Simulation summary

TaN in I41md by r2SCAN meta-GGA => static dielectric constant 22.1
As2Te2S in R-3m by HSE06 + SOC => undoped carriers of each sign (600 K) 1.4e+16 per cm³, undoped carriers of each sign (900 K) 4.9e+17 per cm³
W2MoS6 in P-6m2 by r²SCAN and r²SCAN+rVV10 => static dielectric constant 10.5
Ca2CdTeO6 in P21/c by r2SCAN meta-GGA => rms displacement along one axis at 0 K (Ca) 0.049 Å, rms displacement along one axis at 0 K (Cd) 0.037 Å, rms displacement along one axis at 0 K (Te) 0.028 Å, rms displacement along one axis at 0 K (O) 0.059 Å